Calculated properties

When Hg2TeO4 (P21/c) is calculated with r2SCAN+rVV10, the V/N is 17 Å3/atom.